According to r2SCAN+rVV10, the reaction O-H* + HfCl4 → O-HfCl3* + HCl at a full inhibitor layer of pivalic acid (bound by tBuCOOH + OH* → C5H9O2* + H2O; 2.8 per nm²) on non-crystalline SiO2 with 4.1 surface OH groups per square nanometer (simulation cell cross-section 1.45 nm²) (remark: one patch of a glass that a learned potential made; the slab has a lower form) has a q_Bader of the reacting O atom at the transition state of -1.50 e, a q_Bader of the reacting H atom at the transition state of 0.47 e, a q_Bader of the reacting Hf atom at the transition state of 2.56 e and a q_Bader of the reacting Cl atom at the transition state of -0.47 e.

At the r2SCAN+rVV10 level, the reaction [C5H6O2]H* + RuCpEt(CO)2 → [C5H6O2]Ru(C5H5)(CO)2* + C2H6 (RuCpEt(CO)2 = dicarbonyl(cyclopentadienyl)(ethyl)ruthenium) at a full inhibitor layer of acetylacetone (enol) (bound by Hacac → C5H7O2* + ½ H2; 2.5 per nm²) on pristine Ru(0001) (simulation cell cross-section 1.57 nm²) shows a q_Bader of the reacting O atom at the transition state of -1.15 e, a q_Bader of the reacting H atom at the transition state of 0.41 e, a q_Bader of the reacting Ru atom at the transition state of 0.87 e and a q_Bader of the reacting C atom at the transition state of -0.34 e.